| formula | symmetry | theory | density [g/cm^3] | formation energy with respect to competing phases [meV per atom] | energy of cohesion [eV per atom] | experimental value |
|---|---|---|---|---|---|---|
| tetragonal ZnAs2 (zinc diarsenide) | I4122, no. 98 | r²SCAN+rVV10 | 5.65 | 66 | 2.74 | ZnAs2 (P21/c): density 5.08 g/cm³ |